Simulation summary

crystal; case; method; binding energy of the Ru 3d5/2 photoemission line (zero at the Fermi level, calibrated using one measured line) [eV]; Ru 3d5/2 binding energy shift relative to the substrate peak [eV]
pristine Ru(0001); "surface Ru atom (bonded to 9 Ru, and to N of the adsorbate; 0.1 Å above the adsorbate-free surface's top heavy atom; one of 3 alike) beside intact adsorbed NO, coverage = 0.99/nm2"; RPBE ΔSCF on r2SCAN+rVV10 geometries; 279.73; -0.27